Calculated properties

## SrNiCmO4 in I4mm
HSE06 results
calculated band gap: 0.00 eV

## Hf2ZrNi4As4 in Pm
r²SCAN results
elastic constant (C46): -1.4 GPa

## Y2Cu3Ga6 in P-62m
r²SCAN results
formation energy: -0.45 eV per atom

## K5AsS4Br2 in Amm2
r2SCAN+rVV10 results
band centre from the valence band top (filled shells, S 3p): -1.35 eV
electrons per atom (filled shells, Br 4p): 5.8
band centre from the valence band top (filled shells, Br 4p): -1.84 eV

## Zr2Nb2Pt in I4/mmm
r²SCAN results
electrons per atom (filled shells, Zr 4d): 3.0
band centre from the Fermi level (filled shells, Zr 4d): -2.08 eV
electrons per atom (filled shells, Nb 4d): 4.3
band centre from the Fermi level (filled shells, Nb 4d): -1.52 eV
electrons per atom (filled shells, Pt 5d): 8.9
band centre from the Fermi level (filled shells, Pt 5d): -3.97 eV

## C13H12ClNO in P-1
HSE06 results
calculated least direct gap: 4.41 eV
calculated band gap with spin-orbit coupling: 4.39 eV

## CrGeS3 in R-3
r2SCAN+rVV10 results
quadrupole coupling size (Ge): 39.6 MHz
highest NQR line (Ge): 6.61 MHz
field gradient Vzz (S): 11.7 ×10²¹ V/m²
field gradient's asymmetry (S): 0.33
quadrupole coupling size (S): 19.7 MHz
highest NQR line (S): 10.0 MHz

## Ca2AgF6 in P-1
r²SCAN results
hole mass (at 11° from a): 3.1 m_e
hole mass (at 21° from [01−1]): 5.3 m_e
hole mass (at 16° from the normal to the ab plane): 8.6 m_e

## Na3LiU3S8 in R-3m
r²SCAN results
volume: 24.0 Å³ per atom

## Y3AuAl3Ge2 in P-62m
r²SCAN results
electrons per atom (filled shells, Ge 4s): 1.3
band centre from the Fermi level (filled shells, Ge 4s): -9.20 eV
electrons per atom (filled shells, Ge 4p): 3.0
band centre from the Fermi level (filled shells, Ge 4p): -3.16 eV

## Ni6RuCu in P4/mmm
r²SCAN results
log moment slope with log volume: 0.98
hydrostatic bulk modulus: 213 GPa

## Li3DyP2 in P-3m1
r2SCAN shifted to the HSE06 gap results
refractive index at long wavelengths: 3.14
electronic permittivity: 9.88
refractive index at 589 nm: 4.02
birefringence at long wavelengths: 0.009
birefringence at 589 nm: 0.143
onset of direct absorption at 1 per μm: 1.76 eV

## K2PaUSe4 in P2/m
r2SCAN+rVV10 results
volume: 29.2 Å³ per atom

## Ba3Ag2Bi4 in C2/m
r2SCAN+rVV10 results
mean Bader charge (Ba): 1.25 e
mean Bader charge (Ag): -0.26 e
mean Bader charge (Bi): -0.81 e

## BaSn2S3 in P21/m
r2SCAN+rVV10 results
elastic constant (C11): 70.8 GPa
elastic constant (C12): 20.2 GPa
elastic constant (C13): 19.9 GPa
elastic constant (C22): 54.5 GPa
elastic constant (C23): 27.8 GPa
elastic constant (C33): 55.3 GPa

## CaP2N4 in Cc
r2SCAN + SOC results
r2SCAN gap with the coupling: 4.08 eV